Simulation summary

When V substituting for Ge in GeAs2Te4 (R-3m) (1 in 4) is calculated with HSE06 (remark: doubtful: it includes the strain energy of another functional's geometry), the substitution energy is -1.79 eV. When L12 AuAg$_{3}$ is calculated with HSE06, the near-Fermi-level density of states (DOS, window half-width ≈ 0.4 eV) is 0.244 states/eV per atom. We ran LDA on the (100) face of Y$_{2}$Mo$_{2}$Ge$_{2}$C (C2/m) (4.6 Å film) and found that its near-Fermi-level density of states (DOS, window half-width ≈ 0.2 eV) is 0.746 states/eV per atom. We ran PBEsol+U on Co at the Si position in Cu$_{2}$SiS$_{3}$ (Cmc2$_{1}$) (25% Co) (remark: doubtful: the moment doesn't fit the electron count, so bands are partly filled on this k-mesh) and found that its cell spin magnetic moment is 3.107 μ_B and its largest on-site spin moment is 2.423 μ_B. We ran HISS on the (001) surface of Nb6Mn5Ru (Immm) (12.9 Å film) and found that its calculated VBM–CBM gap is 0.00 eV. We ran HSE06 on Cs$_{2}$LiAgBrCl$_{3}$ (Pmm2) and found that its crystal density is 3.643 g cm⁻³, its mean distance to the closest neighbouring atom is 2.758 Å, its a-axis length is 5.014 Å, its lattice constant b is 5.200 Å, its lattice parameter c is 9.911 Å and its mean shortest distance from Br to any other atom is 2.684 Å. When Nb2Pt3 (C2/m) is calculated with HISS, the near-Fermi-level density of states (DOS, window half-width ≈ 0.4 eV) is 0.444 states/eV per atom. When Au$_{4}$InSn$_{2}$ (Pbam) is calculated with r2SCAN, the volume is 22.7 Å³ per atom. We ran r2SCAN on Pd at the Cu position in YScAgCu (P4mm) (1 in 8) and found that its substitution energy is -1.32 eV. We ran r2SCAN on Ru at the Ir position (next to 2 Fe, 8 Ir and 2 Pt) in FeIr$_{6}$Pt (P4/mmm) (1 in 24) (remark: doubtful) and found that its substitution energy is 0.02 eV. When Hf at the Zr position (site 2 of 2) in ZrMoN$_{2}$ (R$\bar{3}$) (1 in 12) is calculated with optB88-vdW, the near-Fermi-level density of states (DOS, window half-width ≈ 0.4 eV) is 0.326 states/eV per atom. We ran HSE06 on a neutral missing Pd atom (next to 2 Se and 4 Te) in ordered PdTe$_{1.5}$Se$_{0.5}$ (P2$_{1}$) (24-atom cell) and found that its calculated HOMO-LUMO energy gap ΔE$_{HL}$ is 0.000 eV.